Relaxed structures from a DFT study of a Si dangling bond (backed by two O and one Si) near the interface of SiO2 on Si0.75Ge0.25(110) strained to Si

They can include metastable forms and reference structures, such as a clean host or a free molecule. Learned potentials proposed many of the starting structures, and made any amorphous part.

A reaction's end (Ge24H7O73SSi128, net moment 1 μB), relaxed in r2SCAN:
233
Lattice="10.8886 0 0 0 11.5491 0 -0.1192 0.8476 31.2664" pbc="T T T"
Si 1.488 4.054 0.542
Si 1.538 0.302 0.618
Si 7.952 2.126 0.631
Si 7.975 6.059 0.628
Si 1.464 7.88 0.601
Si 2.832 5.99 0.706
Si 2.747 9.85 0.687
Si 6.633 0.196 0.845
Si 2.917 2.193 0.782
Si 6.706 4.105 0.825
Si 6.716 8.011 0.824
Si 8.08 9.921 0.776
Si 0.012 4.089 2.448
Si 0.016 0.272 2.483
Si 9.503 2.167 2.452
Si 9.505 6.003 2.452
Ge 0.027 7.929 2.535
Si 9.542 9.897 2.597
Si 4.022 6.031 2.721
Si 3.995 9.881 2.681
Si 5.351 0.226 2.772
Si 4.063 2.168 2.788
Ge 5.412 4.111 2.792
Ge 5.401 7.975 2.779
Si 1.244 0.246 4.522
Si 8.161 2.169 4.451
Si 1.289 4.136 4.474
Si 8.207 6.025 4.477
Si 6.789 0.264 4.602
Ge 2.616 2.177 4.632
Si 6.863 4.111 4.64
Si 2.668 6.026 4.606
Si 1.301 7.923 4.584
Ge 2.648 9.878 4.619
Ge 8.19 9.88 4.581
Si 6.829 7.924 4.656
Si 9.501 6.068 6.446
Si 5.459 0.236 6.54
Si 10.854 0.225 6.488
Ge 9.47 2.149 6.46
Ge -0.019 4.13 6.474
Si 5.473 4.123 6.535
Si 4.085 6.022 6.497
Si -0.023 7.96 6.524
Si 4.084 9.877 6.543
Ge 4.08 2.187 6.574
Si 5.437 7.951 6.554
Si 9.515 9.87 6.559
Ge 1.347 0.249 8.449
Si 8.128 2.17 8.445
Ge 8.125 6.043 8.4
Si 1.34 7.977 8.449
Si 6.794 0.247 8.466
Si 2.703 2.202 8.511
Si 1.337 4.089 8.457
Si 6.777 4.082 8.471
Ge 2.719 6.032 8.459
Si 6.752 7.987 8.507
Si 2.739 9.855 8.478
Si 8.148 9.88 8.475
Si 4.014 2.184 10.443
Si 9.492 2.171 10.368
Si -0.01 4.07 10.382
Ge 5.418 4.107 10.435
Ge 9.544 6.045 10.373
Si 4.081 6.069 10.411
Si 0.019 8.001 10.401
Si 4.038 9.846 10.444
Si 9.516 9.883 10.391
Si -0.032 11.802 10.415
Ge 5.407 11.798 10.417
Si 5.432 7.971 10.461
Si 8.134 2.178 12.293
Si 1.324 4.089 12.32
Ge 2.683 6.05 12.331
Si 1.346 11.789 12.337
Si 2.68 2.173 12.371
Si 6.783 4.078 12.389
Ge 8.133 6.039 12.356
Si 1.313 8.004 12.371
Si 6.745 7.979 12.422
Si 2.711 9.885 12.391
Ge 8.164 9.884 12.362
Si 6.778 11.819 12.369
Ge 9.526 2.207 14.218
Si 4.057 2.158 14.279
Si 0.01 4.142 14.259
Si 5.428 4.057 14.309
Ge 4.106 6.053 14.311
Si 9.529 6.052 14.275
Si -0.027 7.967 14.311
Si 9.488 9.851 14.349
Ge 0.015 11.769 14.325
Si 5.42 11.813 14.286
Si 5.43 8.021 14.389
Si 4.034 9.908 14.362
Si 1.457 4.086 16.114
Si 2.778 2.156 16.236
Ge 8.21 2.183 16.234
Si 6.745 4.078 16.245
Si 2.729 6.02 16.238
Ge 8.076 6.044 16.164
Si 8.084 9.895 16.237
Si 6.773 11.82 16.203
Ge 1.312 7.961 16.309
Si 2.702 9.917 16.34
Si 1.345 11.841 16.318
Si 6.691 8.008 16.396
Si 0.182 4.171 18.023
Si 9.52 5.927 18.012
Si 9.662 2.309 18.149
Si 5.469 11.797 18.145
Si 4.121 2.172 18.183
Si 5.449 4.103 18.218
Si 4.029 5.977 18.181
Si 10.665 7.964 18.177
Si 9.407 9.961 18.153
Si 4.013 9.993 18.322
Si -0.032 11.798 18.257
Si 5.257 7.946 18.373
O 8.618 2.752 19.349
O 8.59 5.511 19.316
H 3.207 2.142 19.364
O 1.047 4.294 19.437
O 3.098 5.958 19.541
O 8.511 10.078 19.539
O 6.427 11.706 19.481
O 6.385 4.109 19.587
O 0.858 11.57 19.628
O 3.204 10.384 19.719
Si 7.97 4.132 19.905
O 5.96 7.694 19.864
Si 1.892 5.304 20.384
Si 0.325 7.91 20.427
Si 7.414 10.856 20.432
Si 1.83 10.65 20.544
O 0.974 6.508 20.945
O 1.244 9.178 20.872
H 9.899 8.013 21.089
O 6.645 9.734 21.311
Si 5.987 8.257 21.376
O 8.056 11.936 21.448
O 8.323 4.14 21.457
O 2.454 4.49 21.645
O 1.987 11.424 21.957
O 4.516 8.424 22.058
O 6.787 7.239 22.379
O 3.104 2.093 22.538
O 4.921 4.035 22.527
Si 3.338 3.687 22.699
Si 7.67 0.904 22.928
O 6.552 2.057 22.889
Si 8.728 4.654 22.913
S 10.312 10.239 22.931
O 9.079 6.244 22.98
Si 2.09 0.988 23.138
H 10.762 8.984 23.083
O 10.005 3.831 23.449
Si 6.065 3.45 23.53
Si 7.943 7.27 23.529
O 0.69 1.709 23.562
O 8.991 1.422 23.675
Si 4.322 8.465 23.672
O 8.24 8.866 23.719
O 7.018 11.244 23.746
O 7.362 4.39 23.765
Si 10.215 2.366 24.122
O 3.048 9.336 24.125
O 2.913 4.031 24.232
O 4.06 6.945 24.196
O 5.672 9.094 24.343
Si 7.12 9.816 24.447
O 2.674 11.846 24.483
H 0.244 10.286 24.885
O 5.344 3.281 24.977
O 7.722 6.809 25.078
Si 2.448 10.402 25.207
Si 3.9 3.797 25.508
O 0.908 10.143 25.587
O 10.131 2.549 25.737
Si 3.536 6.691 25.715
O 1.93 6.89 25.803
O 7.553 10.073 25.978
O 10.216 7.146 26.105
O 3.995 5.233 26.245
O 9.023 4.862 26.329
Si 8.753 6.457 26.29
O 3.312 2.677 26.489
O 4.263 7.807 26.604
O 3.222 10.246 26.626
H 6.122 12.103 26.581
Si 9.466 3.424 26.931
Si 0.745 7.052 26.887
Si 6.687 10.859 27.114
Si 4.131 9.18 27.43
O 8.149 2.754 27.613
O 8.092 7.038 27.64
O 5.567 9.842 27.627
O 1.433 1.326 27.754
O 1.002 8.328 27.833
Si 2.69 2.316 27.92
O 0.808 5.804 27.9
O 10.497 3.574 28.172
O 7.567 11.153 28.424
O 2.198 3.681 28.649
O 9.953 12.109 28.567
O 9.693 9.511 28.674
O 3.766 1.52 28.834
Si 0.792 4.477 28.793
O 7.469 4.918 28.934
O 3.728 8.706 28.931
Si 0.629 12.145 28.942
Si 7.496 3.318 28.989
Si 7.421 6.517 29.006
Si 0.368 9.213 29.007
O 5.959 2.852 29.087
O 5.888 7.038 29.112
O 1.166 10.624 29.097
Si 8.992 10.916 29.085
Si 4.819 2.083 29.919
Si 4.742 7.876 29.898
O 8.341 2.857 30.308
O 8.316 6.986 30.287
O 0.774 1.352 30.369
O 0.555 4.826 30.358
O 0.479 8.528 30.471
O 3.822 6.847 30.742
O 8.897 10.94 30.696
O 5.514 0.908 30.782
H 3.583 10.727 30.823
O 4.006 3.068 30.913
O 5.501 8.937 30.854
H 5.627 4.986 30.966

A reaction's end (Ge24H7O73SSi128, net moment 1 μB), relaxed in r2SCAN:
233
Lattice="10.8886 0 0 0 11.5491 0 -0.1192 0.8476 31.2664" pbc="T T T"
Si 1.53 0.302 0.626
Si 7.95 2.13 0.633
Si 1.489 4.049 0.563
Si 7.969 6.057 0.624
Si 1.47 7.868 0.586
Si 2.841 5.983 0.701
Si 2.741 9.848 0.681
Si 2.92 2.188 0.788
Si 6.701 4.105 0.827
Si 6.71 8.012 0.812
Si 8.071 9.926 0.788
Si 6.626 0.2 0.851
Si 0.013 0.273 2.492
Si 9.501 2.169 2.456
Si 0.01 4.09 2.462
Si 9.5 6.003 2.451
Ge 0.025 7.927 2.522
Si 9.541 9.896 2.602
Si 4.025 6.031 2.719
Si 3.993 9.88 2.677
Si 5.348 0.226 2.779
Si 4.062 2.167 2.795
Ge 5.411 4.11 2.796
Ge 5.403 7.976 2.774
Si 1.244 0.247 4.529
Si 8.161 2.17 4.456
Si 1.289 4.139 4.484
Si 8.208 6.026 4.48
Si 6.79 0.264 4.606
Ge 2.615 2.179 4.639
Si 6.864 4.112 4.644
Si 2.67 6.028 4.606
Si 1.3 7.924 4.577
Ge 2.649 9.878 4.618
Ge 8.193 9.88 4.588
Si 6.828 7.925 4.656
Si 5.462 0.237 6.545
Si 10.856 0.227 6.495
Ge 9.472 2.151 6.466
Ge -0.017 4.133 6.484
Si 5.475 4.127 6.541
Si 4.086 6.026 6.5
Si 9.502 6.071 6.45
Si -0.02 7.962 6.522
Si 4.086 9.879 6.544
Ge 4.082 2.189 6.579
Si 5.44 7.954 6.557
Si 9.518 9.871 6.565
Ge 8.129 6.047 8.407
Si 1.343 7.98 8.449
Si 6.798 0.25 8.47
Ge 1.35 0.252 8.457
Si 2.706 2.206 8.518
Si 8.132 2.174 8.451
Si 1.34 4.093 8.465
Si 6.781 4.086 8.478
Ge 2.723 6.036 8.464
Si 6.756 7.991 8.51
Si 2.742 9.859 8.481
Si 8.153 9.883 8.483
Si 4.019 2.189 10.449
Si 9.497 2.176 10.376
Si -0.005 4.075 10.393
Ge 5.423 4.111 10.443
Si 4.087 6.074 10.416
Ge 9.549 6.05 10.382
Si 0.025 8.006 10.403
Si 4.043 9.851 10.446
Si 9.521 9.887 10.399
Si -0.026 11.807 10.426
Ge 5.412 11.803 10.421
Si 5.438 7.976 10.465
Si 8.139 2.184 12.301
Si 1.335 4.097 12.33
Ge 2.694 6.057 12.34
Si 1.355 11.796 12.347
Si 2.69 2.179 12.38
Si 6.786 4.085 12.399
Ge 8.137 6.044 12.366
Si 1.321 8.009 12.374
Si 6.75 7.984 12.426
Si 2.72 9.89 12.394
Ge 8.168 9.89 12.372
Si 6.782 11.826 12.374
Ge 9.54 2.218 14.221
Si 4.066 2.167 14.29
Si 5.44 4.067 14.329
Si 0.02 4.154 14.268
Ge 4.111 6.061 14.327
Si 9.536 6.059 14.283
Si -0.019 7.971 14.311
Ge 0.022 11.776 14.335
Si 5.429 11.819 14.294
Si 5.44 8.027 14.396
Si 4.041 9.912 14.367
Si 9.499 9.856 14.356
Si 1.456 4.099 16.131
Si 2.773 2.168 16.239
Ge 8.241 2.196 16.244
Ge 8.106 6.056 16.19
Si 6.807 11.836 16.195
Si 6.767 4.09 16.265
Si 2.726 6.035 16.253
Ge 1.289 7.966 16.329
Si 2.694 9.913 16.334
Si 8.103 9.9 16.251
Si 1.349 11.845 16.331
Si 6.708 8.013 16.399
Si 0.197 4.181 18.056
Si 9.533 5.936 18.062
Si 5.474 11.815 18.105
Si 4.124 2.183 18.173
Si 9.686 2.308 18.173
Si 5.456 4.109 18.231
Si 4.038 5.989 18.191
Si 10.658 7.983 18.249
Si 9.403 9.979 18.187
Si 4.038 10.007 18.284
Si -0.007 11.792 18.289
Si 5.27 7.957 18.367
O 8.582 5.5 19.342
H 3.223 2.133 19.364
O 8.615 2.741 19.351
O 1.074 4.298 19.465
O 6.378 11.717 19.477
O 6.382 4.096 19.609
O 3.108 5.979 19.553
O 8.483 10.121 19.558
O 0.891 11.525 19.647
O 3.287 10.467 19.685
Si 7.968 4.114 19.925
O 5.976 7.712 19.859
Si 1.917 5.312 20.408
Si 7.363 10.888 20.438
Si 0.435 7.955 20.479
Si 1.927 10.664 20.556
O 1.492 9.127 20.856
O 0.992 6.509 20.982
O 6.631 9.746 21.327
Si 5.986 8.259 21.377
O 7.986 11.984 21.446
O 8.334 4.104 21.476
O 2.495 4.511 21.668
H 9.651 9.572 21.722
O 2.161 11.475 21.928
O 4.509 8.406 22.05
O 6.779 7.232 22.375
S 10.216 10.479 22.54
O 3.147 2.145 22.614
O 4.957 4.076 22.58
Si 3.373 3.737 22.745
Si 8.755 4.637 22.922
Si 7.664 0.907 22.96
O 6.507 2.029 22.953
O 9.069 6.236 22.971
Si 2.129 1.008 23.133
H 10.786 9.529 23.291
O 0.702 1.695 23.539
O 10.059 3.854 23.458
Si 7.925 7.245 23.54
Si 6.084 3.446 23.577
O 8.966 1.504 23.675
Si 4.318 8.462 23.661
O 7.408 4.348 23.796
O 8.22 8.816 23.778
O 7.056 11.235 23.791
Si 10.24 2.374 24.114
O 3.029 9.32 24.1
O 4.063 6.947 24.211
O 2.939 4.103 24.272
O 5.65 9.116 24.331
Si 7.122 9.794 24.466
O 2.673 11.844 24.488
O 5.36 3.311 25.029
O 7.699 6.745 25.082
Si 2.399 10.389 25.146
O 0.793 10.215 25.272
Si 3.917 3.834 25.548
O 10.167 2.541 25.738
Si 3.562 6.71 25.739
O 1.95 6.887 25.85
H 0.459 9.724 26.027
O 7.501 10.028 26.021
O 10.221 7.094 26.087
O 9.02 4.833 26.331
O 4.026 5.265 26.3
Si 8.744 6.422 26.28
O 3.298 2.709 26.508
O 4.291 7.855 26.595
O 3.043 10.186 26.624
H 6.25 12.198 26.551
Si 9.48 3.404 26.928
Si 0.735 7.031 26.897
Si 6.67 10.91 27.108
Si 4.071 9.22 27.418
O 8.168 2.736 27.623
O 8.112 7.023 27.638
O 5.425 10.034 27.593
O 0.914 8.413 27.727
O 1.415 1.347 27.773
Si 2.677 2.335 27.935
O 0.809 5.865 27.994
O 10.508 3.597 28.167
O 7.53 11.127 28.452
O 9.929 12.11 28.563
O 2.193 3.702 28.67
O 9.664 9.517 28.697
O 3.75 1.528 28.843
Si 0.786 4.491 28.826
O 7.442 4.912 28.918
O 3.711 8.707 28.919
Si 7.496 3.311 28.985
Si 7.418 6.511 28.995
Si 0.343 9.221 29.004
Si 0.603 12.161 28.953
O 5.962 2.83 29.081
O 5.891 7.059 29.088
O 1.138 10.633 29.088
Si 8.963 10.926 29.102
Si 4.815 2.08 29.922
Si 4.736 7.88 29.882
O 8.341 2.867 30.309
O 8.311 6.971 30.282
O 0.745 1.353 30.384
O 0.533 4.807 30.392
O 0.515 8.491 30.431
O 3.822 6.846 30.726
O 8.895 10.962 30.712
O 5.505 0.904 30.79
O 5.494 8.94 30.842
H 3.573 10.734 30.813
O 4.01 3.071 30.917
H 5.623 4.986 30.966

A reaction's end (Ge24H7O73SSi128, net moment 1 μB), relaxed in r2SCAN:
233
Lattice="10.8886 0 0 0 11.5491 0 -0.1192 0.8476 31.2664" pbc="T T T"
Si 1.538 0.299 0.63
Si 7.952 2.126 0.636
Si 1.49 4.044 0.565
Si 7.973 6.057 0.621
Si 1.472 7.865 0.585
Si 2.839 5.979 0.704
Si 2.745 9.844 0.682
Si 6.627 0.199 0.85
Si 2.923 2.187 0.794
Si 6.705 4.104 0.824
Si 6.711 8.008 0.816
Si 8.07 9.924 0.783
Si 9.502 6 2.448
Si 0.014 0.269 2.49
Si 9.502 2.164 2.456
Si 0.01 4.086 2.46
Ge 0.025 7.924 2.519
Si 9.54 9.893 2.597
Si 4.026 6.027 2.72
Si 3.994 9.876 2.679
Si 5.349 0.221 2.778
Si 4.067 2.165 2.797
Ge 5.415 4.108 2.794
Ge 5.403 7.972 2.776
Si 1.244 0.243 4.526
Si 8.161 2.165 4.455
Si 1.288 4.135 4.482
Si 8.208 6.023 4.477
Si 6.791 0.259 4.605
Ge 2.615 2.175 4.637
Si 6.865 4.109 4.643
Si 2.668 6.024 4.604
Si 1.299 7.92 4.575
Ge 2.648 9.874 4.617
Ge 8.193 9.875 4.584
Si 6.829 7.921 4.655
Si 9.502 6.066 6.447
Si 5.46 0.232 6.542
Si 10.855 0.222 6.492
Ge 9.47 2.146 6.463
Ge -0.019 4.128 6.48
Si 5.474 4.122 6.537
Si 4.085 6.021 6.497
Si -0.021 7.957 6.52
Si 4.084 9.874 6.543
Ge 4.081 2.184 6.577
Si 5.438 7.949 6.554
Si 9.517 9.866 6.561
Si 8.128 2.168 8.447
Ge 8.126 6.042 8.402
Si 1.341 7.974 8.449
Ge 1.348 0.247 8.452
Si 6.795 0.244 8.468
Si 2.705 2.2 8.514
Si 1.339 4.087 8.46
Si 6.778 4.081 8.473
Ge 2.721 6.03 8.461
Si 6.753 7.985 8.507
Si 2.74 9.853 8.479
Si 8.15 9.877 8.477
Si 4.016 2.183 10.446
Si 9.493 2.169 10.37
Si -0.009 4.069 10.384
Ge 5.42 4.106 10.439
Ge 9.545 6.044 10.375
Si 4.083 6.067 10.413
Si 0.021 8 10.402
Si 4.039 9.844 10.446
Si 9.518 9.88 10.392
Si -0.031 11.801 10.419
Ge 5.409 11.796 10.419
Si 5.434 7.97 10.461
Si 8.136 2.176 12.294
Si 1.327 4.088 12.32
Ge 2.687 6.049 12.334
Si 1.349 11.788 12.34
Si 2.682 2.172 12.373
Si 6.785 4.078 12.394
Ge 8.135 6.038 12.359
Si 1.315 8.002 12.375
Si 6.746 7.978 12.421
Si 2.713 9.883 12.394
Ge 8.166 9.882 12.363
Si 6.78 11.818 12.371
Ge 9.531 2.207 14.216
Si 4.06 2.157 14.28
Si 0.013 4.144 14.258
Si 5.431 4.057 14.317
Ge 4.106 6.052 14.317
Si 9.531 6.052 14.278
Si -0.022 7.965 14.317
Si 9.492 9.848 14.348
Ge 0.018 11.768 14.328
Si 5.422 11.811 14.288
Si 5.432 8.02 14.387
Si 4.035 9.906 14.366
Si 1.458 4.088 16.111
Si 2.778 2.159 16.236
Ge 8.219 2.183 16.232
Si 2.729 6.023 16.246
Ge 8.082 6.043 16.17
Si 8.087 9.893 16.234
Si 6.783 11.822 16.198
Si 6.751 4.077 16.252
Ge 1.306 7.961 16.326
Si 2.703 9.914 16.346
Si 1.349 11.84 16.321
Si 6.693 8.007 16.391
Si 0.185 4.165 18.021
Si 9.524 5.924 18.021
Si 9.671 2.298 18.149
Si 5.475 11.808 18.133
Si 4.123 2.177 18.179
Si 5.455 4.104 18.228
Si 4.034 5.979 18.19
Si 10.663 7.961 18.205
Si 9.404 9.958 18.153
Si 4.024 10.006 18.321
Si -0.025 11.784 18.261
Si 5.26 7.953 18.368
O 8.616 2.739 19.339
O 8.59 5.499 19.319
H 3.212 2.136 19.363
O 1.064 4.279 19.426
O 3.101 5.957 19.548
O 8.493 10.098 19.525
O 6.418 11.729 19.48
O 6.389 4.099 19.599
O 0.862 11.532 19.628
O 3.243 10.434 19.722
O 5.986 7.707 19.849
Si 7.977 4.117 19.909
Si 1.893 5.294 20.383
Si 7.407 10.879 20.427
Si 0.346 7.909 20.458
Si 1.853 10.631 20.546
O 1.356 9.123 20.839
O 0.96 6.48 20.946
H 9.936 8.044 21.136
O 6.645 9.753 21.308
Si 6.009 8.266 21.361
O 8.043 11.961 21.445
O 8.356 4.112 21.456
O 2.451 4.479 21.644
O 4.538 8.409 22.048
O 1.986 11.411 21.96
O 6.818 7.251 22.357
O 3.096 2.089 22.541
O 4.915 4.038 22.531
Si 3.334 3.682 22.7
S 10.2 10.378 22.655
Si 7.663 0.916 22.935
O 6.509 2.038 22.882
Si 8.742 4.646 22.911
O 9.09 6.237 22.967
Si 2.071 0.987 23.13
H -0.046 9.472 23.407
Si 6.063 3.442 23.522
O 10.031 3.861 23.474
Si 7.971 7.279 23.51
O 0.679 1.718 23.553
O 8.934 1.52 23.693
O 7.367 4.375 23.748
Si 4.357 8.456 23.66
O 8.279 8.865 23.718
O 7.034 11.244 23.757
Si 10.214 2.381 24.127
O 3.093 9.343 24.108
O 2.915 4.031 24.237
O 4.067 6.942 24.193
O 5.709 9.078 24.332
Si 7.157 9.81 24.44
O 2.66 11.85 24.48
O 5.35 3.281 24.978
O 7.728 6.809 25.059
Si 2.464 10.398 25.17
O 0.882 10.156 25.39
Si 3.907 3.795 25.506
O 10.154 2.55 25.748
Si 3.553 6.686 25.713
O 1.943 6.873 25.829
O 7.563 10.058 25.984
O 10.225 7.093 26.1
O 4.009 5.232 26.247
H 0.639 9.68 26.191
O 8.988 4.844 26.316
Si 8.741 6.439 26.273
O 3.314 2.682 26.494
O 4.277 7.812 26.593
O 3.187 10.229 26.621
H 6.148 12.114 26.553
Si 9.466 3.423 26.927
Si 0.745 7.034 26.893
Si 6.692 10.866 27.098
Si 4.13 9.183 27.418
O 8.165 2.742 27.627
O 8.095 7.031 27.629
O 5.549 9.875 27.615
O 0.934 8.424 27.716
O 1.423 1.347 27.767
Si 2.687 2.333 27.924
O 0.832 5.885 28.007
O 10.503 3.629 28.157
O 7.557 11.161 28.422
O 2.198 3.705 28.645
O 9.946 12.12 28.572
O 9.679 9.524 28.69
O 3.756 1.532 28.841
Si 0.796 4.499 28.819
O 7.465 4.915 28.929
O 3.722 8.697 28.916
Si 7.5 3.314 28.992
Si 7.421 6.513 28.996
Si 0.356 9.225 28.999
Si 0.62 12.163 28.953
O 5.962 2.846 29.089
O 5.888 7.039 29.099
O 1.154 10.634 29.083
Si 8.977 10.935 29.094
Si 4.817 2.087 29.923
Si 4.738 7.87 29.888
O 8.344 2.859 30.313
O 8.315 6.984 30.278
O 0.766 1.355 30.383
O 0.545 4.798 30.389
O 0.524 8.489 30.424
O 3.818 6.839 30.729
O 8.889 10.957 30.703
O 5.507 0.908 30.787
O 5.494 8.932 30.846
H 3.577 10.73 30.815
O 4.006 3.073 30.918
H 5.626 4.982 30.964

A reaction's end (Ge24H7O73SSi128, net moment 1 μB), relaxed in r2SCAN:
233
Lattice="10.8886 0 0 0 11.5491 0 -0.1192 0.8476 31.2664" pbc="T T T"
Si 1.484 0.315 0.619
Si 7.924 2.152 0.644
Si 1.482 4.085 0.568
Si 1.448 7.892 0.629
Si 2.838 6.02 0.698
Si 7.949 6.072 0.658
Si 2.717 9.874 0.69
Si 2.883 2.2 0.784
Si 6.674 4.125 0.849
Si 6.693 8.033 0.834
Si 8.059 9.936 0.814
Si 6.614 0.214 0.859
Si -0.002 0.296 2.503
Si 9.49 2.194 2.457
Si 0.004 4.115 2.467
Si 9.49 6.025 2.472
Ge 0.012 7.95 2.556
Si 9.532 9.919 2.621
Si 4.018 6.05 2.72
Si 3.979 9.902 2.68
Si 5.338 0.245 2.786
Si 4.037 2.178 2.792
Ge 5.388 4.121 2.814
Ge 5.387 7.996 2.789
Si 1.24 0.268 4.535
Si 8.16 2.192 4.464
Si 1.286 4.161 4.49
Si 8.199 6.046 4.498
Si 6.786 0.288 4.612
Ge 2.61 2.198 4.649
Si 2.666 6.048 4.611
Si 1.298 7.943 4.596
Ge 2.645 9.9 4.625
Ge 8.185 9.902 4.604
Si 6.857 4.129 4.653
Si 6.822 7.947 4.664
Si 10.859 0.248 6.503
Ge 9.478 2.175 6.472
Ge -0.013 4.159 6.492
Si 4.092 6.048 6.501
Si 9.503 6.093 6.461
Si -0.017 7.982 6.535
Si 4.091 9.903 6.549
Si 5.466 0.261 6.555
Ge 4.088 2.213 6.584
Si 5.48 4.15 6.551
Si 5.442 7.976 6.565
Si 9.523 9.893 6.575
Ge 8.14 6.074 8.422
Ge 1.362 0.277 8.458
Si 6.812 0.274 8.475
Si 2.718 2.231 8.524
Si 8.145 2.199 8.461
Si 1.353 4.119 8.466
Si 6.796 4.112 8.479
Ge 2.735 6.062 8.47
Si 1.357 8.01 8.454
Si 6.768 8.021 8.514
Si 2.758 9.887 8.488
Si 8.166 9.908 8.493
Si -0.002 0.286 10.429
Si 4.043 2.216 10.448
Si 9.522 2.203 10.381
Si 0.016 4.101 10.394
Ge 5.444 4.139 10.443
Si 4.113 6.106 10.421
Ge 9.577 6.084 10.391
Si 0.05 8.04 10.411
Si 4.066 9.88 10.443
Si 9.545 9.918 10.398
Ge 5.435 11.83 10.428
Si 5.461 8.008 10.472
Si 8.171 2.214 12.309
Si 1.368 4.128 12.32
Ge 2.724 6.09 12.344
Si 1.394 11.822 12.34
Si 2.722 2.209 12.381
Si 6.82 4.118 12.39
Ge 8.169 6.08 12.379
Si 1.355 8.044 12.367
Si 6.775 8.016 12.429
Si 2.759 9.916 12.399
Ge 8.194 9.922 12.372
Si 6.811 11.862 12.379
Ge 9.595 2.253 14.219
Si 4.111 2.204 14.288
Si 5.479 4.108 14.314
Si 0.063 4.194 14.257
Ge 4.149 6.1 14.323
Si 9.586 6.099 14.285
Si 0.02 8.015 14.296
Si 9.539 9.896 14.35
Ge 0.072 11.807 14.333
Si 5.471 11.856 14.309
Si 5.473 8.066 14.401
Si 4.079 9.955 14.386
Si 1.506 4.135 16.107
Si 2.83 2.211 16.244
Ge 8.298 2.239 16.243
Si 6.834 4.129 16.224
Ge 8.16 6.102 16.199
Si 8.135 9.934 16.235
Si 6.862 11.882 16.2
Si 2.768 6.07 16.259
Ge 1.372 8.029 16.297
Si 1.403 11.891 16.324
Si 6.745 8.054 16.406
Si 2.773 9.98 16.379
Si 0.253 4.196 18.024
Si 9.601 5.954 18.061
Si 9.444 10.031 18.149
Si 5.571 11.886 18.128
Si 4.196 2.241 18.168
Si 9.726 2.356 18.18
Si 5.536 4.16 18.17
Si 4.108 6.018 18.166
Si 10.705 8.026 18.165
Si 4.13 10.092 18.321
Si 0.029 11.841 18.253
Si 5.32 8.001 18.366
H 3.319 2.213 19.379
O 8.711 2.804 19.412
O 1.146 4.292 19.433
O 8.713 5.562 19.41
O 6.464 4.177 19.548
O 6.478 11.811 19.521
O 3.263 5.9 19.589
O 8.541 10.138 19.556
O 0.906 11.527 19.63
O 3.427 10.679 19.738
Si 8.029 4.18 19.935
O 6.05 7.691 19.851
Si 0.752 7.975 20.252
Si 2.017 5.266 20.374
Si 7.415 10.897 20.444
Si 2.018 10.761 20.516
O 1.681 9.181 20.761
O 1.125 6.539 20.881
H 8.988 8.047 21.19
O 6.652 9.741 21.297
H 9.883 9.78 21.282
Si 6.018 8.247 21.359
O 8.26 4.181 21.514
O 8.114 11.865 21.541
O 2.477 4.475 21.687
S 10.089 8.545 21.784
O 4.538 8.344 22.023
O 1.952 11.451 21.972
O 6.85 7.26 22.379
O 3.115 2.079 22.619
O 4.937 3.991 22.579
Si 3.35 3.674 22.754
Si 7.691 0.848 23.012
O 6.598 2.027 22.963
Si 8.688 4.624 22.981
O 9.059 6.214 23.088
Si 2.068 0.983 23.176
O 9.951 3.768 23.484
O 0.688 1.72 23.605
Si 6.061 3.405 23.601
Si 7.918 7.26 23.619
Si 4.318 8.402 23.631
O 9.018 1.311 23.78
O 8.24 8.849 23.826
O 6.984 11.207 23.811
O 7.338 4.366 23.853
O 3.026 9.274 24.005
Si 10.202 2.322 24.186
O 4.057 6.902 24.208
O 2.915 4.052 24.276
O 5.65 9.043 24.312
Si 7.079 9.777 24.507
O 2.614 11.776 24.502
O 0.669 10.134 24.918
O 5.313 3.237 25.037
Si 2.278 10.28 25.037
O 7.677 6.786 25.155
H 0.195 9.379 25.273
Si 3.88 3.796 25.565
Si 3.567 6.702 25.75
O 10.127 2.537 25.795
O 1.958 6.921 25.862
O 10.229 7.137 26.09
O 7.444 10.005 26.057
O 4.007 5.241 26.292
Si 8.759 6.448 26.329
O 9.044 4.86 26.356
O 3.242 2.69 26.531
O 2.797 10.014 26.549
H 6.477 0.764 26.601
O 4.314 7.859 26.583
Si 0.74 7.018 26.921
Si 9.445 3.417 26.976
Si 6.638 10.953 27.114
Si 3.988 9.251 27.345
O 5.208 10.279 27.348
O 8.105 2.772 27.626
O 8.149 7.043 27.689
O 1.353 1.319 27.787
O 0.919 8.325 27.84
O 0.794 5.767 27.911
Si 2.625 2.293 27.96
O 10.451 3.566 28.234
O 7.428 10.958 28.52
O 9.841 12.055 28.55
O 2.15 3.653 28.707
O 9.627 9.46 28.713
Si 0.756 4.462 28.846
O 3.711 1.495 28.857
O 7.37 4.939 28.911
O 3.754 8.793 28.881
Si 7.431 3.339 28.994
Si 7.404 6.536 29.026
Si 0.305 9.192 29.047
Si 0.518 12.135 28.96
O 5.904 2.837 29.068
O 5.893 7.126 29.08
O 1.077 10.617 29.102
Si 8.903 10.855 29.121
Si 4.778 2.073 29.929
Si 4.733 7.944 29.872
O 8.287 2.898 30.308
O 8.298 6.964 30.315
O 0.657 1.338 30.386
O 0.522 4.858 30.392
O 0.462 8.505 30.495
O 3.788 6.917 30.69
O 8.876 10.934 30.726
O 5.497 0.914 30.792
O 5.489 8.984 30.85
H 3.536 10.747 30.81
O 3.977 3.071 30.915
H 5.599 5.019 30.982
